First-principles data

DFT (PBEsol) run on CaLiSb (space group P4/nmm, no. 129) finished: cell volume per atom = 24.4 Å3/atom
DFT (PBEsol) run on Cu6ZnGe (space group P-6m2) finished: ΔE_f = -0.06 eV atom⁻¹
DFT (PBEsol) run on ordered In0.5Al0.5BN2 (space group R3m, no. 160) finished: K_0 = 217 GPa
DFT (PBEsol) run on α-Cr2O3, (11-20) biaxial strain, ε = -0.5% finished: lattice parameter a = 4.836 Å, length of lattice vector c = 13.67 Å, density ρ = 5.443 g/cm³, average nearest-neighbor distance = 1.934 Å, minimum distance from O to its nearest neighbors = 1.933 Å, distance from O to its farthest first-shell neighbor = 1.998 Å [experimental value: unstrained Cr2O3 (R-3c): density = 5.21 g/cm³ (specific gravity); unstrained Cr2O3 (eskolaite, α-Al2O3 type, R-3c): a = 4.954, c = 13.584 Å (299 K, X-ray diffraction)]
HSE06@PBE run on α-quartz GeO2, +1.5% [1-100] uniaxial strain, lateral dimensions fixed finished: calculated minimum direct band gap = 5.322 eV [experimental value: unstrained GeO2 (hexagonal, quartz type, P3121): band gap = 6.6 eV]
r²SCAN+rVV10 run on Li3Pd (space group Pm-3m, no. 221) finished: lowest q = 0 optical phonon frequency ν_opt (minus sign if imaginary) = 210.0 cm^-1
DFT (PBEsol) run on NbMoCN (space group P4/mmm, no. 123) finished: cell volume per atom = 10.4 Å3/atom
MACE-MPA-0 (machine-learned potential) run on AuPd2AgSb2 (space group P3m1, no. 156) (remark: without LO-TO splitting) finished: ω_max(Γ) = 122 cm^-1